Simulation summary

r²SCAN on HSE06 geometries gives a $\mathrm{Ti_{Ga}}$-$\mathrm{O_{i}}$ pair in beta-Ga$_2$O$_3$ (charge state 0, total spin 1/2, Ga site with CN = 6 (avg. Ga–O 2.00 Å), point group ≈ C1) (remark: this charge is never the stable one) a net spin on all the Ga atoms of -0.01 electrons, a net spin on all the O atoms of 1.04 electrons and a net spin on all the Ti atoms of -0.02 electrons.